Compound  System  Theory  Remark  Arrhenius activation energy of the reaction from the adsorbed state (400 °C) [eV]  Log10 of the rate constant of the reaction from the adsorbed state in s⁻¹ (400 °C)  Log10 of the reverse rate constant in s⁻¹ (400 °C)  Log10 of the reaction probability per collision (400 °C)
a-Al2O3 slab with 7.2 surface OH per nm²  reaction O-H* + MoO2Cl2 → O-MoO2Cl* + HCl at a full inhibitor layer of chlorotrimethylsilane (bound by SiMe3Cl + H* → SiC3H9* + HCl; 2.7 per nm²), less one molecule per cell,, 1.11 nm² periodic slab, gas held at 10 Pa  transition-state theory on ωB97M-V//r²SCAN+rVV10  not checked against measurements; one patch of a glass that a learned potential made; the slab has a lower form; with estimated vibrations  1.19  4.3  7.5  -4.9